{"compound": "the gas-phase dissociative electron attachment e⁻ + SnMe2(NMe2) → SnMe2 + NMe2⁻", "method": "r²SCAN-D4//ωB97X-D3(BJ)", "remark": "not checked against measurements", "Eth (thermochemical, 0 K) [eV]": 1.18}
{"compound": "bixbyite In2O3", "system": "S_O defect, total magnetic moment 0 μB for q = +4 and 1 μB for q = +3, metastable configuration at q = +4", "method": "r2SCAN", "remark": "the same atoms are lower as another defect; one charge is never the lowest (negative U); one charge would lose its carrier to a band", "mass-weighted structural difference ΔQ = (Σ mi ΔR_i²)^½ between charge states +4 and +3 [amu^½ Å]": 7.98, "maximum atomic displacement between charge states +4 and +3 [Å]": 0.84}
{"compound": "dried amorphous SiO2 substrate with exposed, strained silicon sites and 1.4 × 10¹⁴ free OH groups per cm²", "system": "C atom (bonded to 3 H and Si; C-Si 1.86 Å; one of 2 alike) of intact adsorbed SiMe3(OEt), surface coverage 0.69 nm⁻²", "method": "PBEsol ΔSCF on r²SCAN+rVV10 geometries", "remark": "not checked against measurements; one small patch, and a learned potential made the glass; the surface is metastable, as it has a lower form", "core-level C 1s binding-energy shift (relative to C bonded to 3 H and Si in gaseous SiMe3(OEt)) [eV]": 0.74}
{"compound": "amorphous form of InGaZnO4", "system": "Zn atom (neighbours O at 1.88, 1.88 and 1.89 Å; nearest metal Zn at 3.07 Å; 2.21 Å from the defect) at an O vacancy (charge +2; the missing O was bonded to 2 In and 2 Zn; nearest metals Zn at 2.2 Å, In at 2.3 Å, In at 2.4 Å, Zn at 2.5 Å and Zn at 3.4 Å)", "method": "LAK on r²SCAN geometries", "remark": "such values missed their lab check; a learned potential made the glass", "QCC C_Q for Zn-67 [MHz]": 59.3, "EFG asymmetry parameter η": 0.18}
{"compound": "Al-doped Si (Fd-3m, 3.12 at.% substitutional Al, 1.5×10²¹ cm⁻³)", "system": "periodic neutral impurities, r2SCAN lattice of the undoped host, spin-orbit coupling neglected", "method": "HSE06 on r²SCAN geometries", "remark": "this method missed its lab check", "calculated bandgap shift upon doping, measured between the host-like band edges [eV]": -0.128}
{"compound": "[Y(NH3)(H2O)7]³⁺(aq) ⇌ [Y(NH3)(OH)(H2O)6]²⁺(aq) + H⁺(aq)", "method": "ωB97M-V/SMD//B3LYP-D4 with 12 explicit outer waters plus a DLPNO-CCSD(T) correction found without them", "remark": "the same calculation in ωB97M-V/SMD missed its lab check; the method's mean absolute error on like measurements is 1.9 log units", "pKa value at 25 °C": 6.4}
{"compound": "Mo(110) + 0.9 O nm⁻² (terrace)", "system": "etch step *Mo + *O → MoO(g) (the Mo is an adatom, and takes O from the terrace), 1.12 nm^2 surface supercell", "method": "r²SCAN+rVV10", "zero-point correction to the activation barrier [eV]": -0.01}
{"compound": "SiMe3(NEt2) adsorbed on TiN(111), with a full layer of O in the places of the next N", "system": "intact molecule, surface coverage 1.08 nm^-2", "method": "r²SCAN+rVV10", "remark": "an idealized termination; a bond of the surface opens", "distortion energy of the surface on adsorption [eV]": 1.49, "adsorbate distortion energy [eV]": 0.37, "interaction energy (E_int) of the distorted fragments, adsorbate and surface [eV]": -3.07, "nonlocal dispersion contribution to the adsorption energy [eV]": -0.57}
{"compound": "gas-phase reaction CH2CHCHCHCCH → CH2CHCHCCCH + H", "method": "ωB97M(2)//PBE0-D3(BJ)", "remark": "not checked against measurements", "298 K enthalpy of reaction [kJ/mol]": 432.3}
{"compound": "a-InGaO (In:Ga = 2:1)", "system": "Ga atom (bonded to 4 O; 2.77 Å from the defect) at an O vacancy holding one H (charge -1; as H on metal; the missing O was bonded to 3 In and 1 Ga; nearest metals In at 1.7 Å, Ga at 2.2 Å, In at 2.2 Å, Ga at 2.5 Å and Ga at 3.5 Å)", "method": "HSE06 on r²SCAN geometries", "remark": "such values missed their lab check; a learned potential made the glass; metals trap two of the electrons, and in HSE06 such forms are almost never as stable as charge +1; the sign means little, as η is near 1", "⁷¹Ga QCC (C_Q) [MHz]": -15.3}
{"compound": "a-InZnO (In:Zn = 1:3)", "system": "O atom (bonded to 2 In and 2 Zn; 3.29 Å from the defect) at interstitial H (charge -1; as a hydroxyl; nearest metals Zn at 2.4 Å, Zn at 2.5 Å, Zn at 2.6 Å, Zn at 2.6 Å and Zn at 2.7 Å)", "method": "HSE06 on r²SCAN geometries", "remark": "such values missed their lab check; a learned potential made the glass; it may ionize in a larger cell; metals trap two of the electrons, and in HSE06 such forms are almost never as stable as charge +1", "C_Q(¹⁷O) [MHz]": -2.58}
{"compound": "InN", "space_group": "P63mc, #186", "system": "I2 stacking fault on (0001), 2% biaxial tensile strain in the plane", "method": "r2SCAN", "remark": "not checked against measurements", "planar fault energy [mJ/m²]": 111}
{"compound": "Ge-H bond cleavage in Ge(SiH3)2F-H (SiGe cluster model) by aqueous OH⁻", "system": "3 additional explicit water molecules, 1 M etchant, associative mechanism", "method": "ωB97M-V/C-PCM//B3LYP-D4", "remark": "this method missed its lab check; ωB97M-V's barriers for Ge and SiGe are far above those from measured etch rates", "effective activation Gibbs energy at 25 °C (maximum rise above the lowest preceding minimum, reactants included) [kJ/mol]": 100.0, "log₁₀(k_TST/s⁻¹) per bond (25 °C, [etchant] = 1 M)": -4.7}
{"compound": "gas-phase reaction CH3CH2SH + Si(OCH3)(OSiH3)3 → Si(OH)(OSiH3)3 + CH3CH2SCH3", "system": "second reactant: a molecular model of a methoxy group; surface modeled: silica", "method": "ωB97M-V//ωB97X-D3(BJ)", "remark": "not checked against measurements", "H(products) − H(reactants) at 298 K [kJ/mol]": -43.6, "free enthalpy of reaction ΔrG at 100 °C and 1 bar [kJ/mol]": -43.9, "free enthalpy of reaction ΔrG at 200 °C and 1 bar [kJ/mol]": -44.5, "free enthalpy of reaction ΔrG at 300 °C and 1 bar [kJ/mol]": -45.3, "free enthalpy of reaction ΔrG at 400 °C and 1 bar [kJ/mol]": -46.2}
{"compound": "AlN", "system": "Mo_Al defect, charge state +1, 2 unpaired electrons, free-carrier scattering neglected, defect concentration 1 × 10²⁰ cm⁻³", "method": "r²SCAN + T-matrix and Boltzmann transport", "remark": "this method missed its lab check on dopants that give free carriers; the defect's scattering is probably a little low; leaves out scattering by the defect's spin or reorientation", "mean phonon-defect scattering rate τ⁻¹ at 2 THz from the force-constant perturbation VK alone [ns⁻¹]": 0.52, "mean phonon-defect scattering rate τ⁻¹ at 3 THz from the force-constant perturbation VK alone [ns⁻¹]": 3.6, "mean phonon-defect scattering rate τ⁻¹ at 4 THz from the force-constant perturbation VK alone [ns⁻¹]": 24, "mean phonon-defect scattering rate τ⁻¹ at 6 THz from the force-constant perturbation VK alone [ns⁻¹]": 71, "mean phonon-defect scattering rate τ⁻¹ at 8 THz from the force-constant perturbation VK alone [ns⁻¹]": 69, "mean phonon-defect scattering rate τ⁻¹ at 12 THz from the force-constant perturbation VK alone [ns⁻¹]": 41}
{"compound": "clean NiSi(010) (Pnma setting, b the shortest axis)", "system": "surface Ni atom (bonded to 4 Si, and to N of the adsorbate; level with the adsorbate-free surface's top heavy atom) beside reacted NF3 (split into N (on Ni and Si) and 3 × F (on Si)), surface coverage 0.89 nm⁻²", "method": "r²SCAN ΔSCF on r²SCAN+rVV10 geometries", "remark": "its lab check passed, but had no case like this; the thin slab distorts; the surface is metastable, as it has a lower form; its calibration, in a metal, may not carry over; other products may be lower", "binding energy of the Ni 2p3/2 photoemission line (zero at the Fermi level, calibrated using one measured line) [eV]": 852.71}
{"compound": "a-Ga2O3:H_i", "system": "number of atoms: 180, sample index: 8, Fermi level: CBM, reference: ½H2", "method": "DD-PBE0", "remark": "a learned potential made the glass; the activation energy is too high, to judge by measurements", "E_f + Em (lowest formation energy, long-range migration barrier), q = +1 [eV]": 1.86}
{"compound": "a-Si3N4 with 4.3 NH2/nm² and 4.3 NH/nm²", "system": "reaction N-H* + HfCl4 → N-HfCl3* + HCl at a full inhibitor layer of acetic acid (bound by AcOH + NH2* → C2H3O2* + NH3; 4.3 per nm²), simulation cell cross-section 1.16 nm²", "method": "optB88-vdW//r²SCAN+rVV10", "remark": "not checked against measurements; its edge-sharing tetrahedra may be unusually reactive; one patch of a glass that a learned potential made; the slab has a lower form", "TS energy relative to separated reactants [eV]": 0.35, "activation barrier from the adsorbed state [eV]": 2.10, "change in transition-state energy due to the inhibitor (inhibited − uninhibited, most favorable site on each) [eV]": 1.57, "reaction energy from the separated reactants to the adsorbed products [eV]": 0.29, "E(separated products) − E(separated reactants) [eV]": 0.34}
{"compound": "clean (110) face of GaAs", "system": "reaction P (adatom) + As (top layer) → P (top layer) + As (adatom) (an adatom's exchange into the top layer), periodic surface cell, 1.35 nm²", "method": "HSE06-D3(BJ)//r²SCAN+rVV10", "remark": "not checked against measurements; a lower path may exist", "Ea [eV]": 0.63, "ΔE‡_rev [eV]": 0.68}
{"compound": "one Hf atom in Nb(110) (substitutional site, top surface layer)", "method": "RPBE on rescaled rev-vdW-DF2 geometries", "remark": "the same calculation in rev-vdW-DF2 missed its lab check on pure metals", "E_sub (Hf replacing Nb, solid Hf and Nb as references) [eV]": -0.13, "segregation energy E_seg with respect to the same type of site at a depth of 4.6 Å (negative if this site is favoured) [eV]": -0.39}
{"compound": "Pd2Si", "space_group": "P-62m, #189", "system": "randomly distributed Pd vacancies, 12.2 defects per 100 lattice sites, i.e. 18% of the Pd sublattice", "method": "PBEsol", "remark": "part may come from the host's own distortion; a cell changed shape, which a film might not allow", "root mean square deviation (RMSD) of atomic positions from the lattice sites [Å]": 0.19, "largest principal strain against the perfect crystal at equal volume (in any cell, uncertain by up to 2 points) [%]": 6.9}
{"compound": "the aqueous cleavage of the Si-O bond of Si(OH)3-OCH3 (a cluster model of deposited SiO2) by water", "system": "3 further explicit waters, in pure water, associative path", "method": "ωB97M-V/SMD//B3LYP-D4", "remark": "this method missed its lab check", "reactant-complex free energy at 25 °C, referenced to the free reactants [kJ/mol]": 9.4, "G_rel of the 1st TS (forming Si–O bond, 25 °C, zero at separated reactants) [kJ/mol]": 55.1, "Gibbs free energy of the first intermediate (adduct) relative to the separated reactants at 25 °C [kJ/mol]": 55.0, "free energy of the second transition state (3 hydrogen transfers) with respect to the isolated reactants at 25 °C [kJ/mol]": 88.8, "free energy of intermediate 2 (an adduct) with respect to the isolated reactants at 25 °C [kJ/mol]": 51.0, "relative Gibbs energy of TS3 (Si-O scission, 25 °C, separated reactants = 0) [kJ/mol]": 54.5}
{"compound": "the gas-phase reaction TaEtF4 → TaF4 + Et", "method": "a collision-limit estimate on ωB97M-V//PBE0-D3(BJ)", "remark": "not checked against measurements", "upper bound on log10(k∞/s⁻¹) at 200 °C": -10.5, "upper bound on log10(k∞/s⁻¹) at 300 °C": -5.3, "upper bound on log10(k∞/s⁻¹) at 400 °C": -1.6}
{"compound": "clean amorphous HfO2 surface", "system": "etch step CH3F(g) → CH3 (on 1 O) + F (on 1 Hf) (CH3F breaking its C-F bond), 1.19 nm^2 surface supercell", "method": "transition-state theory on RPBE//r²SCAN+rVV10", "remark": "not checked against measurements; one patch of a glass that a learned potential made", "log10 of the gas-surface reaction rate per open site in s⁻¹ at 1 Torr and 250 °C, gas phase as the initial state": -8.8, "log10 of the gas-surface reaction rate per open site in s⁻¹ at 1 Torr and 600 °C, gas phase as the initial state": -4.4, "log10(k/s⁻¹) from the adsorbed state at 25 °C": -10.7, "log10(k/s⁻¹) from the adsorbed state at 250 °C": -0.9, "log10(k/s⁻¹) from the adsorbed state at 600 °C": 4.4}
{"compound": "gaseous ZnCl(Me-amd)", "system": "name: chloro(N,N'-dimethylacetamidinato)zinc", "method": "binary-encounter-Bethe (BEB) theory on Hartree-Fock orbitals with an ωB97M-V threshold", "remark": "not checked against measurements", "total electron-impact ionization cross section at 70 eV [Å²]": 19.2, "total electron-impact ionization cross section at 100 eV [Å²]": 19.0, "total electron-impact ionization cross section at 200 eV [Å²]": 15.5, "total electron-impact ionization cross section at 500 eV [Å²]": 9.47, "total electron-impact ionization cross section at 1000 eV [Å²]": 5.87}
{"compound": "wurtzite AlN with 16.7% Mg and 16.7% Si on the cation sublattice", "system": "single-domain (0001) epitaxial film, +1% biaxial strain, alloy modeled by one Al32Mg8Si8N48 SQS", "method": "PBEsol", "remark": "not checked against measurements", "e33 [C/m2]": 1.72, "e31 [C/m2]": -0.56, "e15 [C/m2]": -0.27, "effective piezoelectric stress coefficient e31,f of a clamped film [C/m2]": -1.16}
{"compound": "reaction chd* → cyclo[CH2CHCHCHCHCH]* + H* on Si-terminated hexagonal MoSi2(10-11)", "system": "chd: 1,3-cyclohexadiene", "method": "rev-vdW-DF2", "remark": "not checked against measurements", "reaction energy at infinite separation of the adsorbed species [eV]": 0.24}
{"compound": "TS for the abstraction MoOF4 + SiCl3 → MoOF3 + SiCl3F in the gas phase", "system": "reaction path with spin multiplicity 2", "method": "ωB97X-D3(BJ)", "magnitude of ν_imag [cm^-1]": 581, "r_Mo–Si (extra reactant–reactant bond) [Å]": 3.47, "MBO of the extra Mo–Si bond between the two reactants": 0.19, "r_Mo–Cl (extra reactant–reactant bond) [Å]": 3.21, "MBO of the extra Mo–Cl bond between the two reactants": 0.18, "total Hirshfeld charge of the reactant 1 fragment [e]": -0.15}
{"compound": "porous OSG low-k dielectric (SiCOH) with Si:CH3 = 3:2 (represented by Si27C18O45H54)", "system": "reaction Si-O + HF → Si-F + H-O of one molecule with one Si-O bond, for one 1.64 Å Si–O bond selected for low transition-state energy, attacked Si coordinated by 3 O and 1 C, leaving O by 2 Si, Si–O–Si angle 128°", "method": "r²SCAN+rVV10", "remark": "this method missed its lab check on reaction energies; the glass is a bond-switching model", "change in Gibbs free energy on reaction at 1 bar per gaseous species and 25 °C [eV]": -0.19, "change in Gibbs free energy on reaction at 1 bar per gaseous species and 400 °C [eV]": 0.34, "change in Gibbs free energy on reaction at 1 bar per gaseous species and 900 °C [eV]": 1.00}
{"compound": "H interstitial in amorphous In-Zn-O (In:Zn = 1:2)", "system": "156-atom cell, configuration 7", "method": "r2SCAN", "remark": "a learned potential made the glass; not checked against measurements; the RPA puts such levels lower in energy; corrected for the glass's own relaxation", "depth of the (+1/-1) level below the conduction band edge with each charge state at its most stable site and only the hydride counted at -1 [eV]": -1.17}
{"compound": "Si4O5N2/Si(001)", "system": "Si atom (bonded to 1 O at 1.65 Å and 3 Si at 2.34 to 2.38 Å; 5.0 Å from the defect's centre; 2.3 Å into the Si from the interface) at interstitial H (charge 0; spin moment 1 μB; 0.4 Å into the Si from the interface) in a stack", "method": "PBEsol ΔSCF on HSE06 geometries", "remark": "atoms' shifts narrowly missed their lab check; one small model of the interface; the frozen core made Si's shifts 12% too large in test molecules", "initial-state Si 2p CLS vs. the mean line of the defect-free Si interior [eV]": 0.14, "Si 2p BE shift due to core-hole screening, relative to the mean line inside the Si in the absence of the defect [eV]": 0.31}
{"compound": "Si(111) with one H bonded to every outermost Si atom", "system": "etch step (*Si)3SiH + HCl(g) → (*Si)3SiCl + H2(g) (HCl replacing H), 1.15 nm^2 surface supercell", "method": "HSE06-D3(BJ)//r²SCAN+rVV10", "remark": "r2SCAN+rVV10 missed its lab check on barriers", "activation energy from the adsorbed state [eV]": 1.39, "TS energy relative to separated reactants [eV]": 1.23, "reverse reaction barrier with the products still adsorbed [eV]": 2.13, "overall activation energy with desorption included, taken as the largest climb from any state to a later one [eV]": 1.39}